Formula, Symmetry, Theory, WF [eV]
cubic Lu2AgGa(211) surface, Fm-3m, r²SCAN, 3.5